amorphous In-Ga-Zn-O (In:Ga:Zn = 2:1:1), O atom (bonded to 1 In, 1 Ga and 2 Zn; 2.81 Å from the defect) at an O vacancy holding one H (charge -1; as H on metal; the missing O was bonded to 1 Ga and 2 Zn; nearest metals Zn at 1.6 Å, Ga at 1.6 Å, Zn at 2.2 Å, Zn at 2.6 Å and In at 3.3 Å)
functional: r2SCAN
remark: not checked against measurements; a learned potential made the glass; the structure isn't a minimum in HSE06; it may ionize in a larger cell; metals trap two of the electrons, and in HSE06 such forms are almost never as stable as charge +1; without the cell's charged background, about 0.2 eV higher per unit of positive charge; with the core hole its sign may differ
initial-state contribution to the O 1s binding energy shift from the average over O atoms in the defect-free film: -0.31 eV
initial-state chemical shift of the O 1s XPS binding energy from the same atom's defect-free value: -0.22 eV

amorphous In-Ga-Zn-O (In:Ga:Zn = 3:2:1), O atom (bonded to 2 In and 2 Ga; 3.37 Å from the defect) at interstitial H (charge +1; as a hydroxyl; nearest metals Ga at 2.4 Å, In at 2.6 Å, In at 2.9 Å, In at 2.9 Å and In at 3.1 Å)
functional: r2SCAN
remark: not checked against measurements; a learned potential made the glass; includes a lasting rearrangement of the glass; without the cell's charged background, about 0.2 eV higher per unit of positive charge; with the core hole its sign may differ
initial-state contribution to the O 1s binding energy shift from the average over O atoms in the defect-free film: 0.56 eV
initial-state chemical shift of the O 1s XPS binding energy from the same atom's defect-free value: 0.09 eV

amorphous ternary oxide containing gallium and zinc in a mole ratio of 1 to 5, O atom (bonded to 4 Zn; 3.65 Å from the defect) at interstitial H (charge -1; as a hydroxyl; nearest metals Zn at 2.5 Å, Zn at 2.5 Å, Zn at 2.6 Å, Zn at 2.6 Å and Zn at 3.1 Å)
functional: r2SCAN
remark: not checked against measurements; a learned potential made the glass; metals trap two of the electrons, and in HSE06 such forms are almost never as stable as charge +1; includes a lasting rearrangement of the glass; without the cell's charged background, about 0.2 eV higher per unit of positive charge; with the core hole its sign may differ
initial-state contribution to the O 1s binding energy shift from the average over O atoms in the defect-free film: -0.29 eV
initial-state chemical shift of the O 1s XPS binding energy from the same atom's defect-free value: 0.09 eV

amorphous In-Ga-Zn-O (In:Ga:Zn = 1:1:2), O atom (bonded to 1 In and 2 Zn; 3.11 Å from the defect) at an O vacancy holding one H (charge +1; as H on metal; the missing O was bonded to 1 In and 3 Zn; nearest metals Zn at 1.8 Å, In at 2.1 Å, Zn at 2.3 Å, Zn at 2.5 Å and Zn at 3.6 Å)
functional: r2SCAN
remark: not checked against measurements; a learned potential made the glass; without the cell's charged background, about 0.2 eV higher per unit of positive charge; with the core hole its sign may differ
initial-state contribution to the O 1s binding energy shift from the average over O atoms in the defect-free film: -0.55 eV
initial-state chemical shift of the O 1s XPS binding energy from the same atom's defect-free value: 0.10 eV

amorphous Ga2O3, O atom (bonded to 3 Ga; 3.72 Å from the defect) at an O vacancy holding two H (charge +2; as one H on metal and a hydroxyl; the missing O was bonded to 3 Ga; nearest metals Ga at 1.8 Å, Ga at 1.9 Å, Ga at 2.2 Å, Ga at 2.8 Å and Ga at 2.9 Å)
functional: r2SCAN
remark: not checked against measurements; a learned potential made the glass; without the cell's charged background, about 0.2 eV higher per unit of positive charge; with the core hole its sign may differ
initial-state contribution to the O 1s binding energy shift from the average over O atoms in the defect-free film: 0.11 eV
initial-state chemical shift of the O 1s XPS binding energy from the same atom's defect-free value: 0.11 eV

amorphous form of InGaZnO₄, O atom (bonded to 2 In and 1 Ga; 3.45 Å from the defect) at interstitial H (charge -1; as a hydroxyl; nearest metals In at 2.6 Å, Zn at 2.6 Å, Ga at 2.7 Å, In at 2.7 Å and In at 2.7 Å)
functional: r2SCAN
remark: not checked against measurements; a learned potential made the glass; metals trap two of the electrons, and in HSE06 such forms are almost never as stable as charge +1; without the cell's charged background, about 0.2 eV higher per unit of positive charge; with the core hole its sign may differ
initial-state contribution to the O 1s binding energy shift from the average over O atoms in the defect-free film: -0.84 eV
initial-state chemical shift of the O 1s XPS binding energy from the same atom's defect-free value: -0.04 eV

amorphous In-Ga-Zn-O (In:Ga:Zn = 1:1:4), O atom (bonded to 1 Ga and 2 Zn; 3.58 Å from the defect) at an O vacancy (charge 0; the missing O was bonded to 1 In and 3 Zn; nearest metals Zn at 1.5 Å, Zn at 1.7 Å, In at 1.9 Å, Zn at 2.5 Å and Zn at 3.6 Å)
functional: r2SCAN
remark: not checked against measurements; a learned potential made the glass; with the core hole its sign may differ
initial-state contribution to the O 1s binding energy shift from the average over O atoms in the defect-free film: -0.25 eV
initial-state chemical shift of the O 1s XPS binding energy from the same atom's defect-free value: -0.04 eV

amorphous ternary oxide containing gallium and zinc in a mole ratio of 1 to 1, O atom (bonded to 1 Ga and 3 Zn; 3.24 Å from the defect) at an O vacancy (charge 0; the missing O was bonded to 2 Ga and 1 Zn; nearest metals Ga at 1.4 Å, Zn at 1.8 Å, Ga at 2.1 Å, Ga at 3.3 Å and Zn at 3.3 Å)
functional: r2SCAN
remark: not checked against measurements; a learned potential made the glass; with the core hole its sign may differ
initial-state contribution to the O 1s binding energy shift from the average over O atoms in the defect-free film: 0.10 eV
initial-state chemical shift of the O 1s XPS binding energy from the same atom's defect-free value: -0.09 eV

amorphous In-Ga-Zn-O (In:Ga:Zn = 4:2:3), O atom (bonded to 1 In, 2 Ga and 1 Zn; 2.79 Å from the defect) at an O vacancy holding one H (charge +1; as H on metal; the missing O was bonded to 1 In, 1 Ga and 2 Zn; nearest metals Zn at 1.8 Å, Zn at 2.1 Å, In at 2.5 Å, Ga at 2.9 Å and Zn at 3.4 Å)
functional: r2SCAN
remark: not checked against measurements; a learned potential made the glass; without the cell's charged background, about 0.2 eV higher per unit of positive charge; with the core hole its sign may differ
initial-state contribution to the O 1s binding energy shift from the average over O atoms in the defect-free film: 1.20 eV
initial-state chemical shift of the O 1s XPS binding energy from the same atom's defect-free value: 0.24 eV

amorphous In-Ga-Zn-O (In:Ga:Zn = 3:1:1), O atom (bonded to 2 In and 1 Ga; 2.83 Å from the defect) at an O vacancy holding one H (charge +1; as H on metal; the missing O was bonded to 2 In, 1 Ga and 1 Zn; nearest metals Ga at 1.9 Å, In at 2.4 Å, In at 2.5 Å, Zn at 2.6 Å and In at 3.4 Å)
functional: r2SCAN
remark: not checked against measurements; a learned potential made the glass; without the cell's charged background, about 0.2 eV higher per unit of positive charge; with the core hole its sign may differ
initial-state contribution to the O 1s binding energy shift from the average over O atoms in the defect-free film: 0.21 eV
initial-state chemical shift of the O 1s XPS binding energy from the same atom's defect-free value: -0.05 eV

amorphous In-Ga-Zn-O (In:Ga:Zn = 1:3:6), O atom (bonded to 2 Ga and 2 Zn; 2.80 Å from the defect) at an O vacancy holding one H (charge +1; as H on metal; the missing O was bonded to 2 Ga and 1 Zn; nearest metals Ga at 1.8 Å, Zn at 2.3 Å, Ga at 2.3 Å, Zn at 3.1 Å and Ga at 3.1 Å)
functional: r2SCAN
remark: not checked against measurements; a learned potential made the glass; without the cell's charged background, about 0.2 eV higher per unit of positive charge; with the core hole its sign may differ
initial-state contribution to the O 1s binding energy shift from the average over O atoms in the defect-free film: 0.46 eV
initial-state chemical shift of the O 1s XPS binding energy from the same atom's defect-free value: -0.03 eV

amorphous In-Ga oxide (In:Ga = 1:1), O atom (bonded to 2 In and 1 Ga; to 3 In and 1 Ga without the defect; 1.46 Å from the defect) at interstitial H (charge +1; as a hydroxyl; nearest metals Ga at 2.4 Å, In at 2.7 Å, Ga at 2.8 Å, In at 2.9 Å and In at 3.1 Å)
functional: r2SCAN
remark: not checked against measurements; a learned potential made the glass; includes a lasting rearrangement of the glass; without the cell's charged background, about 0.2 eV higher per unit of positive charge; with the core hole its sign may differ
initial-state contribution to the O 1s binding energy shift from the average over O atoms in the defect-free film: -0.13 eV
initial-state chemical shift of the O 1s XPS binding energy from the same atom's defect-free value: 0.03 eV

amorphous ternary oxide containing indium and gallium in a mole ratio of 1 to 2, O atom (bonded to 2 In and 2 Ga; 3.08 Å from the defect) at an O vacancy (charge 0; the missing O was bonded to 2 In and 1 Ga; nearest metals Ga at 1.6 Å, In at 1.9 Å, In at 2.4 Å, Ga at 3.0 Å and Ga at 3.4 Å)
functional: r2SCAN
remark: not checked against measurements; a learned potential made the glass; with the core hole its sign may differ
initial-state contribution to the O 1s binding energy shift from the average over O atoms in the defect-free film: 0.59 eV
initial-state chemical shift of the O 1s XPS binding energy from the same atom's defect-free value: 0.11 eV

amorphous ternary oxide containing gallium and zinc in a mole ratio of 5 to 1, O atom (bonded to 3 Ga; 3.87 Å from the defect) (the higher in shift of 2 such) at an O vacancy holding two H (charge +2; as one H on metal and a hydroxyl; the missing O was bonded to 3 Ga; nearest metals Ga at 1.8 Å, Ga at 1.9 Å, Ga at 2.2 Å, Ga at 3.4 Å and Ga at 3.7 Å)
functional: r2SCAN
remark: not checked against measurements; a learned potential made the glass; without the cell's charged background, about 0.2 eV higher per unit of positive charge; with the core hole its sign may differ
initial-state contribution to the O 1s binding energy shift from the average over O atoms in the defect-free film: 0.01 eV
initial-state chemical shift of the O 1s XPS binding energy from the same atom's defect-free value: 0.28 eV

amorphous In-Ga-Zn-O (In:Ga:Zn = 10:1:1), O atom (bonded to 3 In and 1 Ga; 3.32 Å from the defect) at interstitial H (charge -1; as H on metal; nearest metals In at 1.8 Å, In at 1.9 Å, Ga at 3.1 Å, Ga at 3.3 Å and In at 3.3 Å)
functional: r2SCAN
remark: not checked against measurements; a learned potential made the glass; usually not the lowest form at this charge; includes a lasting rearrangement of the glass; without the cell's charged background, about 0.2 eV higher per unit of positive charge; with the core hole its sign may differ
initial-state contribution to the O 1s binding energy shift from the average over O atoms in the defect-free film: 0.44 eV
initial-state chemical shift of the O 1s XPS binding energy from the same atom's defect-free value: -0.03 eV

amorphous In-Ga-Zn-O (In:Ga:Zn = 3:1:2), O atom (bonded to 1 In and 3 Zn; 3.74 Å from the defect) at an O vacancy holding two H (charge +2; as one H on metal and a hydroxyl; the missing O was bonded to 2 In and 1 Ga; nearest metals In at 2.1 Å, In at 2.4 Å, Ga at 2.4 Å, Ga at 3.2 Å and Zn at 3.5 Å)
functional: r2SCAN
remark: not checked against measurements; a learned potential made the glass; without the cell's charged background, about 0.2 eV higher per unit of positive charge; with the core hole its sign may differ
initial-state contribution to the O 1s binding energy shift from the average over O atoms in the defect-free film: 0.17 eV
initial-state chemical shift of the O 1s XPS binding energy from the same atom's defect-free value: 0.19 eV